Computed values

Compound, Symmetry, Theory, Result
Cs3KZn2H8, P-3m1, r²SCAN, minimum zinc–hydrogen bond distance d_min 1.62 Å; minimum potassium–hydrogen bond distance d_min 2.62 Å; minimum cesium–hydrogen bond distance d_min 2.99 Å
RbPdF4, C2/c, r²SCAN, electron effective mass along the b axis 1.8 m_e; conduction-band effective mass along c 1.9 m_e; electron effective mass perpendicular to the bc plane 5.4 m_e
C30H30Fe2N6O11, C2, r2SCAN+rVV10, minimum hydrogen–carbon bond distance d_min 1.08 Å; minimum carbon–oxygen bond distance d_min 1.23 Å; minimum nitrogen–carbon bond distance d_min 1.32 Å; minimum iron–oxygen bond distance d_min 1.78 Å
Cs3Ir2O6, R-3, HSE, maximum absolute site-projected moment within Ir spheres 0.79 μ_B; maximum absolute site-projected moment within O spheres 0.21 μ_B
InBO2, P41, r²SCAN, volume 15.2 Å3/atom
KCu7S4, P1, r2SCAN shifted to the HSE06 gap, static index of refraction (electronic only) 2.89; ε_inf 8.38; refractive index n (λ = 589 nm) 3.26; optical anisotropy Δn in the long-wavelength limit 0.176; 589 nm birefringence 0.156; direct absorption onset at α = 1 μm⁻¹ 1.50 eV
LaPt2Si2, P4/nmm, r²SCAN, 11 component of the elastic stiffness tensor in Voigt notation 242 GPa; 12 component of the elastic stiffness tensor in Voigt notation 78.3 GPa; 13 component of the elastic stiffness tensor in Voigt notation 126 GPa; 33 component of the elastic stiffness tensor in Voigt notation 228 GPa; 44 component of the elastic stiffness tensor in Voigt notation 77.8 GPa; 66 component of the elastic stiffness tensor in Voigt notation 22.9 GPa
C6H9ClN2, P-1, r2SCAN+rVV10, average QTAIM charge of C 0.22 e; average QTAIM charge of H 0.07 e; average QTAIM charge of N -0.81 e; average QTAIM charge of Cl -0.32 e